Computed values

With r2SCAN+rVV10, we obtain for sodium metavanadate (R3c) a volumetric mass density of 3.84 g/cm³, an energy relative to competing phases of 38 meV atom⁻¹ and an energy of cohesion of 5.40 eV per atom. When NaVO3 (β, metamunirite, Pnma) is measured, the density is 2.92 g/cm³ (calculated from unit cell, X-ray). With r2SCAN meta-GGA, we obtain for the (11-23) surface of Ca<sub>2</sub>Cu<sub>9</sub>Zn<sub>8</sub> (R-3m) a surface energy of 1.25 J m⁻². With an optimally tuned hybrid (PBE-based), we obtain for CdAl<sub>2</sub>SiN<sub>4</sub> (Pmn2<sub>1</sub>) a SR exact-exchange weight from optimal tuning of 25.2 % and a spread Ω of the Wannier function used in the optimal tuning of 1.49 Å². With DD-r2SCANH with spin-orbit coupling, we obtain for KAsS<sub>2</sub> (C2/c) a computed band gap of 3.01 eV. With anisotropic Eliashberg theory in r2SCAN, we obtain for Ac<sub>3</sub>Os (R-3c) an anisotropic Migdal–Eliashberg critical temperature T<sub>c</sub> calculated with r²SCAN of 0.0 K. With a fit to the RPA's screening (on r2SCAN's bands), we obtain for Ba7Cd2Zn4Hf4O21 (Cm) a screening wavenumber of 1.37 Å⁻¹. With r2SCAN+rVV10, from the optical spectrum, we obtain for K4Ba3Bi7O21 (R3) a plasma frequency of the Drude term of 3.46 eV. Calculations on MgVO<sub>2</sub> (R-3m) with r2SCAN+U yield a G of 121 GPa and a Young's modulus E of 295 GPa. Calculations on Cs2Cd5SnSe8 (C2/c) (temperature: 300) with r2SCAN+rVV10 yield a c-axis κ<sub>lat</sub> at 300 K from first-principles Boltzmann transport (r²SCAN) of 0.26 W/(m·K). Calculations on 2H-LiTaSe2 (P63/mmc) with HSE06 hybrid DFT yield a computed minimum direct band gap of 1.86 eV. With r2SCAN meta-GGA, we obtain for vanadium monosulfide (Pmmn) a maximum local magnetic moment of 2.33 Bohr magnetons, a magnetic polarization J of 0.00 T and a lowest energy among non-FM spin configurations, referenced to FM of -242 meV per magnetic atom. Calculations on NiRh<sub>2</sub>ZrO<sub>6</sub> (R3) with HSE06 hybrid DFT yield a computed band gap of 3.37 eV.